Mg2Pd5Au5 [C2/m], neutral Mg-on-Pd antisite (next to 6 Au, 2 Mg and 4 Pd), 36-atom cell, from the pure elements
functional: DFT (PBEsol)
remark: doubtful
formation enthalpy: -1.1 eV

Ba2SrPbSe4 [P2/m, No. 10], neutral Pb on the Se site (next to 3 Ba, 2 Pb and 1 Sr), 32-atom supercell, referenced to the pure elements
functional: HSE06 hybrid DFT
formation enthalpy: 4.3 eV

GaAlBAs3 [Imm2, No. 44], neutral As vacancy defect (next to 2 Al and 2 Ga), 54-atom supercell, referenced to the pure elements
functional: r2SCAN meta-GGA
remark: doubtful
formation enthalpy: 2.6 eV

Cr2Ru [Fd-3m], neutral Ru vacancy, 24-atom cell, Cr-rich
functional: HSE06 hybrid DFT
remark: doubtful: it includes the strain energy of another functional's geometry
formation enthalpy: 6.1 eV